Q: What does r²SCAN give for BaAuZn (P-6m2, no. 187)?
A: The N(E_F) is 0.66 per eV per atom.